Computed values

Compound	Symmetry	Theory	Energy relative to the composition-weighted average of BAl₃Sb₂As₂ and BIn₃Sb₂As₂ in their Cmm2 forms [meV per atom]
monoclinic BAl₂InSb₂As₂	P2, No. 3	PBEsol	9.148